Computed values

1. tetragonal CuAl2 [I4/mcm, No. 140], randomly placed interstitial F atoms, 11.9 per 100 lattice sites: GGA-PBEsol (remark: a cell changed shape, which a film might not allow) density of states at the Fermi level 0.26 states/(eV atom)
2. H_i in a-In-Ga-Sn-O (In:Ga:Sn = 4:1:1): HSE06 + transition-state theory with r2SCAN prefactors (remark: a learned potential made the glass; the activation energy is too high, to judge by measurements on In-Ga-Zn oxides) standard deviation over samples of the activation energy of the defect's diffusivity (charge +1, 100 to 400 °C) 0.16 eV
3. I-for-H exchanged 4H-SiC(000-1) (1.0 per nm²) starting from one H on every top C, 0.98 nm² cell: r2SCAN+rVV10 (remark: from a provisional projection; on the hexagonally stacked one of this polytype's two terraces) mean ICOHP of the intact back bonds to Si before the modification (surface C bonded to 1 I of the added atoms) -7.27 eV, mean ICOHP of the intact back bonds to Si after the modification (surface C bonded to 1 I of the added atoms) -7.26 eV
4. gaseous BMe2(dmp), name: (3-dimethylaminopropyl)dimethylborane: ωB97M-V without VV10//ωB97X-D3(BJ) (remark: not checked against measurements) mean static electronic polarizability 16.1 Å³
5. MoI4 on the (110) surface of molybdenum precovered with 10.7 NH species per nm², 1.12 nm² cell: r2SCAN+rVV10//rev-vdW-DF2 (remark: the same calculation in rev-vdW-DF2 missed its lab check on clean surfaces; the layer rearranges into a higher form than its reference, and a lower one may exist) adsorption energy (negative if bound) -2.96 eV
6. hydroxylated anatase TiO2(001) surface (4.7 terminal OH/nm²), C atom (in C4H13N2Si; bonded to 3 H and N; 4.1 Å above the adsorbate-free surface's top heavy atom; one of 3 alike) of the adsorbed product of the step O-H* + SiH(NMe2)3 → O-SiH(NMe2)2* + HNMe2, coverage 0.78 per nm²: r2SCAN ΔSCF on r2SCAN+rVV10 geometries (remark: its lab check passed, but had no case like this; the real surface's full reconstruction is left out; the product may have lower forms) core-level C 1s binding energy (from the vacuum level of the adsorbate-free surface, calibrated to one measured line) 291.43 eV
7. diamond(100)(2×1) with each dimer atom capped by one F, etch step (*C)2(*CF)CF + F(g) → (*C)(*CF)CF2 + *C• (F• breaking the C-C back bond), 1.01 nm² cell: transition-state theory on HSE06-D3(BJ)//r2SCAN+rVV10 with a CCSD(T) cluster correction (remark: this method missed its lab check on barriers; semilocal DFT tends to lower or remove radicals' barriers) log10 of the rate of crossing the barrier in s⁻¹ (from the gas at 1 Torr, per free site, 25 °C) -53.9, log10 of the rate of crossing the barrier in s⁻¹ (from the gas at 1 Torr, per free site, 250 °C) -29.3, log10 of the rate of crossing the barrier in s⁻¹ (from the gas at 1 Torr, per free site, 600 °C) -16.1
8. amorphous InGaZnO_x (In/Ga/Zn molar ratio 3/1/2), H atom (neighbours Zn at 1.75 Å (which has 3 O), Zn at 1.94 Å (4 O), Zn at 2.05 Å (4 O); nearest O at 2.58 and 2.76 Å) at an O vacancy holding one H (charge -1; as H on metal; the missing O was bonded to 1 In and 3 Zn; nearest metals Zn at 1.7 Å, Zn at 1.9 Å, In at 2.0 Å, Zn at 2.1 Å and Zn at 3.3 Å): r²SCAN (remark: such values missed their lab check, which had only other elements; a learned potential made the glass; it may ionize in a larger cell; metals trap two of the electrons, and in HSE06 such forms are almost never as stable as charge +1) quadrupole coupling C_Q of ²H 0.042 MHz, field-gradient asymmetry η 0.51
9. MoSi2 [I4/mmm], La migration by the vacancy mechanism, on Si's site, paired with a vacancy of Si: r²SCAN Bader charge of La (at the transition state) 0.81 e, magnetic moment of La (at the transition state) 0 μB, relaxation volume (at the transition state) 16.5 Å³, shortest La-Mo distance (at the transition state) 2.48 Å, shortest La-Si distance (at the transition state) 2.74 Å
10. interstitial H atom near the interface of Si3N4 with GaN(1-100), 5.8 Å into the GaN from interface 2, bonded to 1 Ga + 1 N at charge +1, bonded to 3 Ga at charge -1: HISS (remark: one site in one model; the H stays a proton, with its electrons on the stack's own atoms; the same calculation in HSE06 missed its lab check) effective correlation energy U (charge 0) -1.48 eV
11. near-interfacial V_O defect containing 2 added F atoms, a-Al2O3 on a-SiO2, 1.2 Å into the amorphous Al2O3 from interface 1: HSE (remark: one site in one model; a nearby site is lower; a lower state of another sort isn't counted; includes a wider rearrangement of the stack; a lower structure may be missing; not checked against measurements) binding energy (positive if bound) relative to 2 separate atoms of interstitial F 5.1 Å into the amorphous Al2O3 (Fermi level at the VBM of amorphous Al2O3) 3.06 eV
12. NiCp(NO) adsorbed on Ni-terminated δ-Ni2Si(100) (axes b < a < c) precovered with 5.7 CH3 per nm², 1.05 nm² cell: optB88-vdW//rev-vdW-DF2 (remark: the same calculation in rev-vdW-DF2 missed its lab check on clean surfaces; the layer rearranges into a higher form than its reference, and a lower one may exist; an adsorbate's ring lies on the surface, and has nearly left its metal; it binds differently on the clean surface) change in adsorption energy from the clean surface (positive if weaker) 1.14 eV
13. a-InGaO (In:Ga = 1:1), O atom (bonded to 3 In and 1 Ga; 3.00 Å from the defect) at interstitial H (charge -1; as a hydroxyl; nearest metals In at 2.4 Å, Ga at 2.6 Å, In at 2.8 Å, Ga at 3.1 Å and Ga at 3.3 Å): HSE06 on r2SCAN geometries (remark: such values missed their lab check; a learned potential made the glass; metals trap two of the electrons, and in HSE06 such forms are almost never as stable as charge +1) quadrupole coupling C_Q of ¹⁷O -2.47 MHz
14. zinc-blende GaP [F-43m, No. 216], S_P-S_P pair, charge +1, spin 1/2, about C2v symmetry, nucleus: Ga with 2 P at 2.39 to 2.40 Å and 2 S at 2.53 Å, with the most spin: HSE (remark: this charge is never the stable one; the isotropic part lacks core polarization) principal ⁶⁹Ga hyperfine value (smallest in size) 3625 MHz, principal ⁶⁹Ga hyperfine value (middle in size) 3635 MHz, principal ⁶⁹Ga hyperfine value (largest in size) 3735 MHz
15. zinc-blende ZnS(110), with one H2S for each top Zn, a third of them split into SH and H, N atom (in NH4, which has no bond to the surface; bonded to 4 H; donating 3 H bonds to S) of reacted NH3 (turned into NH4 (with H from the slab, with no bond to the surface)), coverage 0.82 per nm²: HSE06 ΔSCF on r2SCAN+rVV10 geometries (remark: not checked against measurements; the surface is metastable, as it has a lower form; other products may be lower) core-level N 1s binding-energy shift (relative to N bonded to 3 H in gaseous NH3) 1.69 eV
16. diamond cubic Si, Se_Si-Cl_i pair, charge 0, spin 1/2, about Cs symmetry, nucleus: Cl with 1 Si at 2.06 Å, part of the defect, 3.03 Å from the atom with the most spin: r2SCAN on HSE06 geometries (remark: probably depends on the cell's size; sensitive to the k-mesh; rough, as it's sensitive to the k-mesh; the isotropic part lacks core polarization; in a test radical the isotropic part was over 25% off the all-electron value) isotropic ³⁵Cl hyperfine coupling a 10.8 MHz, axial ³⁵Cl hyperfine coupling b (A∥ = a + 2b) 1.09 MHz
17. interstitial H near SiO2 on polar Al0.25Ga0.75N faces, 2.4 Å into the amorphous SiO2 from interface 1, the metal face, (0001), of Al0.25Ga0.75N against SiO2, bonded to 1 O at charge +1, bonded to 1 Al + 1 Si at charge -1, Fermi level at the VBM of Al0.25Ga0.75N, against H2 molecules: HISS (remark: one site in one model; not checked against measurements) formation energy (charge +1) -3.17 eV
18. TiC [Fm-3m], interstitial Cl, Cl takes a site of C and pushes that atom out, under 1 bar each of HCl and H2, if no compound forms: r2SCAN+rVV10 on rescaled r2SCAN geometries (remark: not checked against measurements; the lowest interstitial has a host atom off its site, which may take a high barrier to reach) log10 of the solubility in Cl atoms per host atom (100 °C) -66.0, log10 of the solubility in Cl atoms per host atom (400 °C) -38.4, log10 of the solubility in Cl atoms per host atom (800 °C) -25.5
19. breakdown of Si(CH3)3(OH) already adsorbed on tungsten (110) into Si(CH3)2(OH)* and CH3*: r2SCAN+rVV10//rev-vdW-DF2 (remark: the same calculation in rev-vdW-DF2 missed its lab check) activation barrier from the adsorbed reactant 0.79 eV, energy of the transition state relative to the gas-phase reactant -0.45 eV
20. amorphous SiO2 with 4.1 OH per nm², etch step (*O)SiF3 + HF(g) + NH3(g) → *OH + NH3(g) + SiF4(g) (HF breaking the last Si-O back bond, with NH3 as the proton's relay; once the site has reacted with 2 HF), at a site where one Si atom starts bonded to F at 1.57, F at 1.57, F at 1.57, O at 1.59 Å, 1.45 nm² cell: r2SCAN+rVV10 (remark: a structure isn't fully relaxed; one patch of a glass that a learned potential made; one site of one small amorphous model; the saddle covers only a later part of the step; the saddle may be that of another motion; the surface is metastable, as it has a lower form) zero-point correction to the transition-state energy (relative to the separated reactants) 0.18 eV
21. InGaZnO4 in a low-density amorphous state at 5.24 g/cm³, O atom (of a hydroxyl; neighbours Ga at 1.88 Å (which has 4 O), In at 2.18 Å (6 O); H at 0.969 Å; 0.97 Å from the defect) at interstitial H (charge +1; as a hydroxyl; nearest metals Ga at 2.4 Å, In at 2.6 Å, Zn at 2.7 Å, Ga at 2.9 Å and Zn at 3.4 Å), 1 eV broadening, energy scale calibrated to ZnO's measured peak: r2SCAN with half a core hole (remark: not checked against measurements; a learned potential made the glass) peak cross-section of the O K-edge absorption (1st of 3 peaks) 1.27 Mb, peak cross-section of the O K-edge absorption (2nd of 3 peaks) 1.03 Mb, peak cross-section of the O K-edge absorption (3rd of 3 peaks) 0.62 Mb
22. amorphous InGaZnO_x (In/Ga/Zn molar ratio 2/1/3), O atom (bonded to 2 In and 2 Zn; 2.96 Å from the defect) at an O vacancy holding one H (charge -1; as H on metal; the missing O was bonded to 1 In, 1 Ga and 1 Zn; nearest metals Zn at 1.7 Å, Ga at 1.7 Å, In at 2.3 Å, In at 2.8 Å and Zn at 3.2 Å): LAK on r2SCAN geometries (remark: such values missed their lab check; a learned potential made the glass; it may ionize in a larger cell; metals trap two of the electrons, and in HSE06 such forms are almost never as stable as charge +1) quadrupole coupling C_Q of ¹⁷O -3.02 MHz
23. amorphous In-Zn oxide (In:Zn = 1:2), O atom (bonded to 1 In and 3 Zn at 1.99 to 2.19 Å), defect-free, quenched sample 7: LAK on r2SCAN geometries (remark: such values missed their lab check; a learned potential made the glass) quadrupole coupling C_Q of ¹⁷O 1.39 MHz
24. zinc-blende AlAs [F-43m], Ti on Al's site, in its lowest form at each charge: r²SCAN (remark: not checked against measurements) relaxation volume (charge +1, Fermi level at the valence band top) 3.7 Å³, relaxation volume (charge +1, Fermi level at the conduction band bottom) 0.5 Å³, slope of the formation energy with tensile biaxial strain in the (001) plane (charge +1, Fermi level at the valence band top) -18 meV/%, slope of the formation energy with tensile strain under uniaxial stress along [110] (charge +1, Fermi level at the valence band top) -9 meV/%
25. single Si vacancy on Pd-terminated Pd2Si(11-20) (Fe2P type), ideal cut, lowest-energy termination: GGA-PBEsol (remark: the same calculation in r2SCAN missed its lab check on pure metals' adatoms; its lowest form is Pd vacancy plus Pd on Si's site; a lower path may exist; this ideal face wouldn't be stable in equilibrium; the crystal distorts easily, so it may depend on the cell) saddle-point energy relative to the unreconstructed defect (across [001]) 1.12 eV
26. ZB GaAs, Ga_As-S_As pair, charge +1, Cs symmetry: RPBE at r2SCAN's lattice (remark: the ground state's spin is unsure) mean distance from S to 4 Ga neighbours (for the defect's S, 64-site cell, one k-point) 2.463 Å
27. CdF2 surface with (111) orientation, reaction Cd(C2H5)* + F* → Cd vacancy + CdF(C2H5)(g) at a top Cd atom (originally bonded to 7 F), 1.50 nm² cell: ωB97M-V//r2SCAN+rVV10 (remark: not checked against measurements; a state may be metastable) desorption energy of the etch product 3.05 eV
28. a-GaZnO (Ga:Zn = 1:5), O atom (bonded to 1 Ga and 3 Zn; 3.19 Å from the defect) at an O vacancy (charge 0; the missing O was bonded to 1 Ga and 3 Zn; nearest metals Zn at 1.4 Å, Zn at 1.8 Å, Zn at 1.9 Å, Ga at 3.0 Å and Zn at 3.4 Å): r²SCAN (remark: such values missed their lab check; a learned potential made the glass; includes a lasting rearrangement of the glass) quadrupole coupling C_Q of ¹⁷O 2.11 MHz, field-gradient asymmetry η 0.38
29. gas-phase ion-pair formation e⁻ + RhCp(OH2) → Rh(OH2)⁺ + Cp⁻ + e⁻: CCSD(T)//ωB97X-D3(BJ) (remark: not checked against measurements; a structure keeps a stray imaginary mode) thermochemical threshold energy at 0 K 8.08 eV
30. Pmc21 MgZnO2 doped with 2.6×10^21 cm^-3 Mo on Mg sites (12.5% substitution), ordered alloy, periodic array of neutral dopants, at the undoped r2SCAN lattice, site symmetry 1, no spin-orbit coupling: TASK on r2SCAN geometries (remark: not checked against measurements; the host is distorted throughout the cell; another form is close in energy, and other methods may prefer it) shift of the valence band edge on doping (aligned at the host's cores) -0.082 eV, spectral weight kept by the valence band edge 72 %, share of the valence band edge on Mo 0.5 %, spin splitting of the valence band edge (minority minus majority) 0.019 eV
31. alpha-Al2O3 [R-3c, No. 167], Os_Al, charge +1, spin 1, about C1 symmetry, nucleus: Os with 6 O at 1.94 to 2.02 Å, part of the defect and with the most spin: DD-PBE0 on HSE06 geometries (remark: transition-metal guests' couplings missed their lab check; not fully relaxed; much of the isotropic part may be the PAW potential's error; the PAW potential made test molecules' isotropic parts too large; the orbital term is left out, and may be large; the isotropic part lacks core polarization) isotropic ¹⁸⁹Os hyperfine coupling a -404 MHz
32. β-Si3N4(10-10) with 4.5 NH2 and 4.5 NH per nm², C atom (bonded to 3 H and Al; C-Al 2.01 Å; one of 2 alike) of intact adsorbed AlMe3, coverage 0.76 per nm²: PBEsol ΔSCF on r2SCAN+rVV10 geometries (remark: its lab check passed, but had no case like this) core-level C 1s binding energy (from the vacuum level of the adsorbate-free surface, calibrated to one measured line) 287.51 eV